DFT results

- ScAlO$_{3}$ perovskite, manganese substituting for aluminum, 1 of 8 replaced: r2SCAN meta-GGA net spin magnetization integrated over the cell 4 μB, highest spin moment of any atom 3.371 μB
- Co$_{6}$AlGe in P4/mmm, neutral cobalt vacancy (site 2 of 3), 32-atom supercell: r2SCAN meta-GGA (remark: doubtful) net spin magnetization integrated over the cell 32.99 μB
- GaVO$_{4}$ in Cmcm, tin substituting for gallium, 1 of 6 replaced: r²SCAN+D3(BJ) net spin magnetization integrated over the cell 1 μB, highest spin moment of any atom 0.226 μB
- Y$_{2}$C$_{3}$N$_{6}$ in C2/m, cadmium substituting for yttrium, 1 of 8 replaced: DFT (PBEsol) net spin magnetization integrated over the cell 1 μB, highest spin moment of any atom 0.087 μB
- CaMg$_{6}$ZnO$_{8}$ in P4/mmm, neutral lithium in an interstitial position, 32-atom supercell: HLE17 (remark: doubtful) net spin magnetization integrated over the cell 0.111 μB, highest spin moment of any atom 0.041 μB
- NbSeI$_{3}$ in C2/c, antimony substituting for selenium, 1 of 8 replaced: MS-PBEl net spin magnetization integrated over the cell 1 μB, highest spin moment of any atom 0.232 μB
- NbCl$_{3}$I in C2/m, selenium substituting for chlorine (2-fold site), 1 of 18 replaced: rVV10 (remark: doubtful) net spin magnetization integrated over the cell 1 μB, highest spin moment of any atom 0.399 μB
- Cs$_{2}$Fe$_{2}$TeI$_{7}$ in P1, middle impurity pair: TASK (remark: not the ground state; doubtful: the run may have ended in a false, metastable or unconverged electronic or spin state) net spin magnetization integrated over the cell 20 μB, highest spin moment of any atom 3.857 μB
- PbZnTe2, neutral Pb vacancy in a sheet, 36-atom cell: optPBE-vdW net spin magnetization integrated over the cell 2 μB, highest spin moment of any atom 0.243 μB
- perovskite ZnGeO$_{3}$ in Pnma, silicon substituting for zinc, 1 of 8 replaced: HSE06 hybrid DFT (remark: doubtful) net spin magnetization integrated over the cell 0.500 μB, highest spin moment of any atom 0.178 μB
- LiTiP2O7 in P21, Si substituting for P (site 2 of 2), 1 in 8: mBEEF net spin magnetization integrated over the cell 3 μB, highest spin moment of any atom 0.876 μB
- Cs$_{2}$SiF$_{6}$ in Fm-3m, aluminum substituting for silicon, 1 of 4 replaced: DFT (PBEsol) net spin magnetization integrated over the cell 0.995 μB, highest spin moment of any atom 0.135 μB
- GeAs$_{2}$Te$_{4}$ in R-3m, titanium substituting for germanium, 1 of 4 replaced: DFT (PBEsol) net spin magnetization integrated over the cell 0.000 μB, highest spin moment of any atom 0.000 μB
- InAl$_{7}$P$_{5}$As$_{3}$ in Cm, neutral aluminum vacancy (site 7 of 7), 32-atom supercell: r2SCAN meta-GGA net spin magnetization integrated over the cell 1.002 μB
- KInH in R-3m, neutral indium vacancy, 24-atom supercell: HSE06 hybrid DFT (remark: doubtful) net spin magnetization integrated over the cell 0.500 μB, highest spin moment of any atom 0.032 μB
- LiMgCl$_{2}$Br in P2$_{1}$/m, neutral lithium vacancy, 30-atom supercell: DD-r²SCANH net spin magnetization integrated over the cell 1 μB
- Ca$_{2}$OsInO$_{6}$ in P2$_{1}$/c, gallium substituting for indium, 1 of 4 replaced: DFT (PBEsol) (remark: not the ground state) net spin magnetization integrated over the cell 12 μB, highest spin moment of any atom 1.499 μB
- ζ-Nb$_{2}$O$_{5}$, calcium substituting for niobium, 1 of 8 replaced: r2SCAN meta-GGA net spin magnetization integrated over the cell 3 μB, highest spin moment of any atom 1.021 μB
- In3AlAs2Sb2 in Pmm2, neutral In-on-Sb antisite (next to 4 In), 32-atom cell: TM (remark: doubtful: the moment doesn't fit the electron count, so bands are partly filled on this k-mesh) net spin magnetization integrated over the cell 0.511 μB, highest spin moment of any atom 0.059 μB
- Ga4AlN3P2 in C2, Zn substituting for Ga (4-fold site), 1 in 12: WC net spin magnetization integrated over the cell 0.915 μB, highest spin moment of any atom 0.285 μB
- AlCl₃, Al-site Sn (Sn_Al) in a sheet, substitution level 1/8: r²SCAN+rVV10 net spin magnetization integrated over the cell 1 μB, highest spin moment of any atom 0.308 μB
- Ta3MnGa2C2 in P3m1, Mo substituting for Ta (site 2 of 3), 1 in 12: DFT (PBEsol) (remark: doubtful) net spin magnetization integrated over the cell 4.814 μB
- thortveitite (Sc$_{2}$Si$_{2}$O$_{7}$) in C2/m, selenium substituting for scandium, 1 of 8 replaced: r2SCAN meta-GGA net spin magnetization integrated over the cell 0.999 μB, highest spin moment of any atom 0.508 μB
- FrNa$_{2}$P in Pmmn, carbon substituting for phosphorus, 1 of 8 replaced: r2SCAN meta-GGA net spin magnetization integrated over the cell 1.074 μB, highest spin moment of any atom 0.742 μB